Calculated properties

formula  space group  case  functional  remark  maximum zone-center phonon frequency (no LO-TO splitting) [cm^-1]
TiGe2O6  P-31m  -  r2SCAN+D3(BJ)  without LO-TO splitting  777
orthorhombic B₂NiY  Amm2  pressure: 2 GPa  MACE-MPA-0 (machine-learned potential)  without LO-TO splitting  917
trigonal Ba₃HfO₉TiZr  P3m1  -  HSE06  without LO-TO splitting  799
tetragonal CuPt₂Zn  P4/mmm  -  PBEsol  without LO-TO splitting  225
Au2In3Sb  P-4m2  -  HSE06  without LO-TO splitting  138
rhombohedral ordered LuTe₀.₅S₀.₅  R3̄m  -  PBEsol  without LO-TO splitting  324
orthorhombic F₆NO₂Ru  Cmmm  pressure: 6 GPa  rVV10  without LO-TO splitting  2328
BeCdSn2SbAs3  Cm  -1.2% biaxial strain in the (001) plane  r²SCAN  without LO-TO splitting  479
rhombohedral Cd₂GaIn₃O₈  R3̄m  -  PET-OMAD-S (machine-learned potential)  without LO-TO splitting  599
MgCdZn2Se2S2  C2  -  PBEsol  without LO-TO splitting  353
TiRu3C  Pm-3m  -  r²SCAN  without LO-TO splitting  563
tetragonal MgRhZr₂  P4mm  +1.5% strain along [110], no Poisson relaxation  PBEsol  without LO-TO splitting  278